Task: estimate the r2SCAN result for tetragonal InLa2CaC (space group P4/mmm).
Answer: electronic DOS at the Fermi energy 1.02 per eV per atom

Q: What does r2SCAN+rVV10 give for monoclinic HfMnTe4 (space group P2/m)?
A: The centre of gravity of the occupied Te 5p states with respect to the Fermi energy is -2.69 eV.

Task: estimate the HSE06 result for monoclinic AgMoO6P (space group P21/c).
Answer: computed bandgap energy 3.36 eV

Task: estimate the r2SCAN+U result for K4Fe2O5 (space group P21/c).
Answer: magnetic moment per atom 0.00 Bohr magnetons per atom